Simulation summary

crystal	space group	method	result	experiment
YVO4	I41/amd	PBE	calculated minimum direct band gap 2.90 eV	band gap = 3.7 eV (phosphor host, Eu activated)
potassium silver fluoride (K2AgF6)	C2/m	r2SCANh	calculated minimum direct band gap 1.67 eV; ρ 3.75 g/cm³	-
mercury scandium bromide (Hg2ScBr5)	C2/m	HSE06	calculated minimum direct band gap 3.00 eV	-
TaSiCl8	C2/m	HSE06	calculated minimum direct band gap 2.29 eV	-